single interstitial In atom in a-SiOCN:H with 11% H, net charge +1, mean of per-cell minimum-energy sites / r2SCAN (remark: the glass is a bond-switching model) / Bader charge of In 0.91 e / net spin moment 0 μB
bixbyite In2O3 [Ia-3], Ag on In's site, charge 0, on the In site with 6 O at 2.13 to 2.23 Å, atom: In with 6 O at 2.06 to 2.25 Å, 3.9 Å from the defect / r2SCAN / Bader charge of In (ground state) 1.93 e / change in the Bader charge of In (from the perfect crystal) 0.00 e
an extra In atom in amorphous SiBCN with 8% H, charge +1, mean over cells / r2SCAN (remark: the glass is a bond-switching model; the guest binds to a flaw of the glass in some cells) / Bader charge of In (at the start of migration) 0.74 e / net spin moment (at the start of migration) 0 μB / distance from In to its nearest atom (at the start of migration) 2.42 Å / strain energy of the glass (at the start of migration) -0.15 eV
CuAu-I ordered In0.5Ga0.5As [No. 115], O replacing As (O_As), In and Ga in alternate (001) planes (the real alloy is mostly random), charge +1, atom: In with 1 O at 2.22 Å and 3 As at 2.62 to 2.68 Å, 2.2 Å from the defect / r2SCAN / Bader charge of In (ground state) 0.92 e / change in the Bader charge of In (from the perfect crystal) 0.21 e
SiC [No. 186], In_Si at a single Shockley stacking fault (1SSF) of type (4,2) on (0001), 6H, Zhdanov sequence towards the Si face, q = -1 / r2SCAN / Bader charge of In (on the site nearest the fault plane) 1.24 e / distance from In to its nearest atom (on the site nearest the fault plane) 2.121 Å / Bader charge of In (far from the fault) 1.24 e / distance from In to its nearest atom (far from the fault) 2.123 Å
one In atom on free-standing monolayer graphene with a pore from four removed atoms (one C and its three nearest neighbours) edged by 6 atoms each bearing one H, at its final position after adsorption / r2SCAN+rVV10 / Bader charge of In 0.62 e / Hirshfeld moment of In 0.01 μB / net spin moment 1 μB / shortest In-C distance 2.65 Å
In substituting for W in amorphous W2N, avg. over sites / r2SCAN (remark: a learned potential made the glass) / Bader charge of In 0.12 e / Bader volume of In 16.2 Å³ / magnetic moment of In 0.0 μB / distance from In to its nearest atom 2.58 Å
clean amorphous InGaZnO4, surface In atom (bonded to 4 O, and to C of the adsorbate; 1.1 Å below the adsorbate-free surface's top heavy atom) beside intact adsorbed AlMe3, coverage 0.86 × 10¹⁴ cm⁻² / r2SCAN on r2SCAN+rVV10 geometries (remark: one small patch, and a learned potential made the glass; at best metastable, as a reacted form is lower) / Bader charge of In (ground state) 1.81 e / Bader charge of In (with the core hole, counting its charge) 2.23 e
WSi2 [No. 139], indium on the silicon sublattice at the (110) stacking fault, fault vector 1/4[1-11] / r2SCAN / Bader charge of In (on the site nearest the fault plane) 0.30 e / distance from In to its nearest atom (on the site nearest the fault plane) 2.647 Å / Bader charge of In (far from the fault) 0.29 e / distance from In to its nearest atom (far from the fault) 2.635 Å / relaxation volume (far from the fault) 9.2 Å³
Mo [No. 229], In replacing Mo at the coherent twin interface with (112) twin plane / r2SCAN / Bader charge of In (on the site nearest the fault plane) -0.09 e / distance from In to its nearest atom (on the site nearest the fault plane) 2.806 Å / Bader charge of In (far from the fault) -0.07 e / distance from In to its nearest atom (far from the fault) 2.806 Å / relaxation volume (far from the fault) 4.0 Å³
cubic InP [No. 216], native P interstitial (P_i), charge +1, atom: In with 3 P at 2.45 to 2.48 Å, part of the defect / r2SCAN / Bader charge of In (ground state) 0.75 e / change in the Bader charge of In (from the perfect crystal) -0.07 e
Ta [Im-3m], In on Ta's site at the coherent twin boundary on (112), after sliding sideways from the ideal structure / r2SCAN / Bader charge of In (on the site nearest the fault plane) -0.62 e / distance from In to its nearest atom (on the site nearest the fault plane) 2.912 Å / Bader charge of In (far from the fault) -0.65 e / distance from In to its nearest atom (far from the fault) 2.95 Å / relaxation volume (far from the fault) 2.8 Å³
CdS [No. 186], In substituting for Cd at the I2 intrinsic stacking fault on (0001), charge state +1 / r2SCAN / Bader charge of In (on the site nearest the fault plane) 1.36 e / distance from In to its nearest atom (on the site nearest the fault plane) 2.492 Å / Bader charge of In (far from the fault) 1.37 e / distance from In to its nearest atom (far from the fault) 2.49 Å
one additional In atom in normal-density a-SiO2 (bond-switching model), net charge +1, mean of per-cell minimum-energy sites / r2SCAN (remark: the glass is a bond-switching model) / Bader charge of In 0.93 e / net spin moment 0 μB
gaseous isopropoxodimethylindium (InMe2(OiPr)), In atom (bonded to O and 2 C), free molecule / r2SCAN on r2SCAN+rVV10 geometries / Bader charge of In (ground state) 1.32 e / Bader charge of In (with the core hole, counting its charge) 1.70 e
α-cristobalite SiO2(101) slab with single (Q3) silanols at a coverage of 4.9 nm⁻², In atom (in C2H6InO3; bonded to 2 O and C, and to 2 O of the surface) of the adsorbed product of the step O-InMe2* + O3 → O-InMe(OOOMe)* (earlier: InMe3 binds at O-H and loses Me as CH4), coverage 0.61 × 10¹⁴ cm⁻² / r2SCAN on r2SCAN+rVV10 geometries (remark: the product may have lower forms) / Bader charge of In (ground state) 1.67 e / Bader charge of In (with the core hole, counting its charge) 2.10 e / adsorbate's gain of Bader electrons with the core hole (which overstates the charge transfer) 0.20